At the GLLB-SC level, BaSrNF (space group R3m) (remark: doubtful) shows a directionally averaged hole effective mass (harmonic mean) of 4.014 mₑ. According to revPBE+D3(BJ), S (space group P3221) has a directionally averaged hole effective mass (harmonic mean) of 0.691 mₑ. According to r²SCAN, Cd3Hg3Be5ZnS12 (space group P31m) has a directionally averaged hole effective mass (harmonic mean) of 0.479 mₑ and a ΔH_mix relative to CdHgZn2S4 (P3m1) and CdHgBe2S4 (P3m1) of -0.251 meV/atom. According to LDA, MgSn2Br6 (magnesium tin bromide) (space group P-31m) has a directionally averaged hole effective mass (harmonic mean) of 0.458 mₑ, a G_Hill of 11.39 GPa, a Hill-averaged Young's modulus of 31.03 GPa, a C11 of 47.95 GPa and a C12 of 29.26 GPa. According to PBE+U, Cd2MnS3 (cadmium manganese sulfide) (space group Imm2) has a directionally averaged hole effective mass (harmonic mean) of 0.294 mₑ and a maximum local spin moment of 4.254 μB. According to PBE+D3(BJ), In4TeSeS2 (space group Cm) has a directionally averaged hole effective mass (harmonic mean) of 0.190 mₑ. At the GGA-PBEsol level, Al3In3SbAs4P (space group Cm) shows a directionally averaged hole effective mass (harmonic mean) of 0.172 mₑ, a G_Hill of 31.24 GPa, a Hill-averaged Young's modulus of 80.32 GPa, a maximum zone-centre phonon frequency ω_max of the modelled cell of 400.8 cm-1, a ΔH_mix relative to In6SbAs4P (Cm) and Al6SbAs4P (Cm) of 2.715 meV/atom and a Poisson's ratio (Voigt–Reuss–Hill average) of 0.285. According to GGA-PBE, Mg6SeSTe4 (space group C2/m) has a directionally averaged hole effective mass (harmonic mean) of 0.474 mₑ. At the r²SCAN+D3(BJ) level, AlInGa2O6 (space group Cm) (remark: doubtful) shows a directionally averaged hole effective mass (harmonic mean) of 0.891 mₑ. According to GGA-PBEsol, Sr2PbHfO6 (strontium lead hafnium oxide) (space group Fm-3m) (remark: doubtful) has a directionally averaged hole effective mass (harmonic mean) of 1.212 mₑ. According to WC, CsKSe (cesium potassium selenide) (space group F-43m) (remark: doubtful) has a directionally averaged hole effective mass (harmonic mean) of 2.098 mₑ. According to rev-vdW-DF2, As4S4TeSe (space group Imm2) has a directionally averaged hole effective mass (harmonic mean) of 0.596 mₑ. At the AM05 level, GaAlS3 (gallium aluminum sulfide) (space group C2/m) (remark: doubtful) shows a directionally averaged hole effective mass (harmonic mean) of 0.467 mₑ. At the GGA-PBEsol level, CsAuI2Cl (space group I4/mmm) shows a directionally averaged hole effective mass (harmonic mean) of 0.132 mₑ and a maximum zone-centre phonon frequency ω_max of the modelled cell of 325.6 cm-1. According to GGA-PBE, NaLiCO3 (lithium sodium carbonate) (space group C2/m) (remark: doubtful) has a directionally averaged hole effective mass (harmonic mean) of 2.552 mₑ. At the GGA-PBEsol level, ordered Al1.5In0.5S3 (space group R3) shows a directionally averaged hole effective mass (harmonic mean) of 0.653 mₑ, a G_Hill of 45.73 GPa, a Hill-averaged Young's modulus of 118.4 GPa, a maximum zone-centre phonon frequency ω_max of the modelled cell of 389.4 cm-1, a ΔH_mix relative to Al2S3 (R-3c) and In2S3 (R-3c) of 14.87 meV/atom and a Poisson's ratio (Voigt–Reuss–Hill average) of 0.294. According to MS2, a two-dimensional structure of ordered GaSe0.625Te0.375 has a directionally averaged hole effective mass (harmonic mean) of 2.529 mₑ. According to GGA-PBEsol, La2AlGaO6 (lanthanum aluminum gallium oxide) (space group R-3) (remark: doubtful) has a directionally averaged hole effective mass (harmonic mean) of 1.629 mₑ. At the GGA-PBEsol level, Sn2Ge2Se2STe (space group Pm) shows a directionally averaged hole effective mass (harmonic mean) of 0.272 mₑ. At the r²SCAN level, HfSnGe4Si2O16 (space group Cm) shows a directionally averaged hole effective mass (harmonic mean) of 1.463 mₑ and a ΔH_mix relative to SnGe2SiO8 (Pm) and HfGe2SiO8 (Pm) of 3.850 meV/atom. At the PBE+D3(BJ) level, HfZrBr7Cl (space group P1) (remark: doubtful) shows a directionally averaged hole effective mass (harmonic mean) of 1.458 mₑ. At the PBE+U level, Li3VO4 (lithium orthovanadate) (space group Pmn2_1) (remark: doubtful) shows a directionally averaged hole effective mass (harmonic mean) of 2.748 mₑ. According to PBE+D3(BJ), CaFCl (space group P3m1) has a directionally averaged hole effective mass (harmonic mean) of 2.325 mₑ. According to r²SCAN+rVV10, a two-dimensional structure of Sb4SSe3Te2 (space group Cm) (1L nanosheet) has a directionally averaged hole effective mass (harmonic mean) of 0.509 mₑ. According to GGA-PBE, NaLiTaNbO6 (space group R3) has a directionally averaged hole effective mass (harmonic mean) of 2.946 mₑ and a ΔH_mix relative to Li2TaNbO6 (R3) and Na2TaNbO6 (R3) of 16.58 meV/atom. According to r²SCAN+rVV10, a two-dimensional structure of PbBr2 (lead bromide) (space group P6_3mc) (3-layer-thick film) (remark: doubtful) has a directionally averaged hole effective mass (harmonic mean) of 3.416 mₑ. At the r²SCAN level, Sc3B2Al3N8 (space group Pm) shows a directionally averaged hole effective mass (harmonic mean) of 1.392 mₑ. According to GGA-PBEsol, cubic antiperovskite Na3OCl has a directionally averaged hole effective mass (harmonic mean) of 1.611 mₑ. According to PBE+D3(BJ), a two-dimensional structure of Bi3Sb3Se8S has a directionally averaged hole effective mass (harmonic mean) of 0.996 mₑ. According to revPBE, Zr2GeSi3N8 (space group R-3m) has a directionally averaged hole effective mass (harmonic mean) of 1.094 mₑ and a ΔH_mix relative to Ge3Si3N8 (R-3m) and Zr3Si3N8 (R-3m) of 40.21 meV/atom. According to r²SCAN, a two-dimensional structure of PtPdSe2TeS (remark: doubtful) has a directionally averaged hole effective mass (harmonic mean) of 1.380 mₑ. According to mBJ, Al4HfZrO10 (space group Amm2) has a directionally averaged hole effective mass (harmonic mean) of 1.415 mₑ.